First-principles data

When HgAg2Cl6 (P21/c) is calculated with r²SCAN+rVV10, the average net Bader charge per Ag atom is 0.85 e, the average net Bader charge per Hg atom is 0.94 e and the average net Bader charge per Cl atom is -0.44 e.

When TaAgS3 (P21/m) is calculated with r²SCAN+rVV10, the conduction-band effective mass is 0.48 mₑ.

We ran DFT-r2SCAN on FeRhPdZn (F-43m) and found that its net magnetization is 1.03 μ_B/atom.

We ran r²SCAN+rVV10 on Ba5P2OSe (Cmc21) and found that its V/N is 32.0 Å3/atom.

We ran DFT-r2SCAN on Ru2ThSiC (Cmcm) and found that its ε2^inter(3 eV) is 17 and its ε2^inter(5 eV) is 8.2.

When Ti2Ir3Al (Cmmm) is calculated with DFT-r2SCAN, the ε2^inter(0.5 eV) is 68, the ε2^inter(0.75 eV) is 30, the ε2^inter(1 eV) is 16, the ε2^inter(1.25 eV) is 15, the ε2^inter(1.5 eV) is 13 and the ε2^inter(2 eV) is 18.

We ran r²SCAN+rVV10 shifted to the HSE06 gap on ZnMnTe2 (R3m) and found that its RI (long-wavelength limit) is 2.65, its clamped-ion dielectric permittivity ε(∞) is 7.04, its refractive index at 589 nm is 2.94, its birefringence Δn at long wavelengths is 0.031, its birefringence Δn at 589 nm is 0.049 and its direct optical absorption onset E_onset at 1 μm⁻¹ is 2.46 eV.

When NbAg3Se2S2 (Cmm2) is calculated with r²SCAN+rVV10, the Pugh's ductility index (B/G) is 2.36, the longitudinal wave speed cL is 2.91 km/s, the transverse elastic wave velocity vt is 1.51 km/s, the average sound speed v_avg is 1.69 km/s, the Debye characteristic temperature is 167 K and the minimum lattice thermal conductivity κ_min is 0.36 W/m·K.

When LiKSeF6 (P312) is calculated with DFT-r2SCAN, the splitting of the top two valence bands is 2.23 eV.

We ran DFT-r2SCAN on InNb3Ta (C2/m) and found that its ε2^inter(3 eV) is 19 and its ε2^inter(5 eV) is 14.

We ran DFT-r2SCAN on LaNiPt (P-6m2) and found that its lanthanum electric field gradient (Vzz) is -7.84 ×10²¹ V/m², its asymmetry parameter of the electric field gradient at La is 0.00, its magnitude of e²qQ/h at the La site is 39.0 MHz, its highest zero-field quadrupole resonance frequency of the La nuclei is 8.36 MHz, its nickel electric field gradient (Vzz) is -2.62 ×10²¹ V/m² and its asymmetry parameter of the electric field gradient at Ni is 0.00.

When Ga2Cu2PdIrTi2 (P-4m2) is calculated with DFT-r2SCAN, the computed energy band gap is 0.00 eV.